Computed values

According to PBEsol, a (110) slab of TiMoN (titanium molybdenum nitride) (I41md) (7.4 Å thick layer) has a D(E) averaged from about 0.2 eV below to about 0.2 eV above E_F of 0.832 states/eV per atom.
At the PBEsol level, the SmNi2B2C(100) surface (I4/mmm) (5.4 Å thick layer) shows a D(E) averaged from about 0.2 eV below to about 0.2 eV above E_F of 1.812 states/eV per atom, a spin polarisation of the electronic states near the Fermi level of 81.29 % and a largest local spin magnetic moment μ_spin of 5.493 μ_B.
According to r2SCAN+rVV10, a (10-10) slab of ZrNi3Ge2 (zirconium nickel germanide) (P63/mmc) (10.3 Å thick layer) has a D(E) averaged from about 0.2 eV below to about 0.2 eV above E_F of 0.702 states/eV per atom.
According to PBEsol, the (100) surface of IrRh2Zn (I-4m2) (5.7 Å film) has a D(E) averaged from about 0.2 eV below to about 0.2 eV above E_F of 1.166 states/eV per atom.
At the r²SCAN level, Pd5Ni (R32) shows a D(E) averaged from about 0.2 eV below to about 0.2 eV above E_F of 1.192 states/eV per atom, a spin polarisation of the electronic states near the Fermi level of -67.01 % and a largest local spin magnetic moment μ_spin of 1.192 μ_B.
According to PBEsol+SOC, a (100) slab of ZrCoSi3 (zirconium cobalt silicide) (Cmmm) (3.8 Å thick layer) has a D(E) averaged from about 0.2 eV below to about 0.2 eV above E_F of 0.758 states/eV per atom, a largest local spin magnetic moment μ_spin of 0.732 μ_B and a maximum absolute site-resolved orbital moment m_orb of 0.040 μ_B.
At the HSE06 level, a (001) slab of MnNiGe (manganese nickel germanide) (Pnma) (14.0 Å thick layer) shows a D(E) averaged from about 0.2 eV below to about 0.2 eV above E_F of 0.326 states/eV per atom, a spin polarisation of the electronic states near the Fermi level of -20.53 % and a largest local spin magnetic moment μ_spin of 4.133 μ_B.
According to HSE06, the (100) surface of AuAl (P4/nmm) (10.6 Å film) has a D(E) averaged from about 0.2 eV below to about 0.2 eV above E_F of 0.272 states/eV per atom.
According to r2SCAN+SOC, the ordered In0.5Ga0.5As(11-20) surface (R-3m) (5.8 Å thick layer) has a D(E) averaged from about 0.2 eV below to about 0.2 eV above E_F of 0.377 states/eV per atom.
At the vdW-DF2 level, Co4Ni (C2/m) shows a D(E) averaged from about 0.2 eV below to about 0.2 eV above E_F of 1.088 states/eV per atom, a spin polarisation of the electronic states near the Fermi level of -74.26 % and a largest local spin magnetic moment μ_spin of 1.609 μ_B.
According to PBEsol, a slab model of the (100) surface of Pt4In intermetallic (parent-cubic {310} orientation, thickness of about 9 Å, with replacement of the outermost platinum by iridium) has a D(E) averaged from about 0.2 eV below to about 0.2 eV above E_F of 1.311 states/eV per atom.
According to HISS, Ir3PtGa4 intermetallic (P4/mmm) has a D(E) averaged from about 0.2 eV below to about 0.2 eV above E_F of 0.153 states/eV per atom.
According to HSE06, Ru4Ni3 intermetallic (C2/m) has a D(E) averaged from about 0.2 eV below to about 0.2 eV above E_F of 0.674 states/eV per atom.
At the BEEF-vdW level, a (001) slab of Ti8Zn intermetallic (I4/mmm) (7.8 Å thick layer) shows a D(E) averaged from about 0.2 eV below to about 0.2 eV above E_F of 1.382 states/eV per atom.
According to r2SCAN+SOC, BaZnAl3 intermetallic (I-4m2) has a D(E) averaged from about 0.2 eV below to about 0.2 eV above E_F of 0.337 states/eV per atom.
According to r²SCAN, the (001) surface of FePt3Ga (C2/c) (4.4 Å film) has a D(E) averaged from about 0.2 eV below to about 0.2 eV above E_F of 0.435 states/eV per atom, a spin polarisation of the electronic states near the Fermi level of -26.87 % and a largest local spin magnetic moment μ_spin of 3.576 μ_B.